Computed values

Calculations on perovskite BaTiO3 with 1 Bi_Ba and 1 Na_Ba substitutions in 8 formula units (most stable configuration found, cell and ions fully relaxed, Cm symmetry) with r2SCAN+rVV10 (remark: not checked against measurements; functionals give different space groups) yield a VBM O fraction of 0.99 and a Ti character of the CBM of 0.95.